Computed values

K3Co2Cl7 in I4/mmm was studied in GGA-PBE, where its largest spin moment on one atom equals 2.495 μB.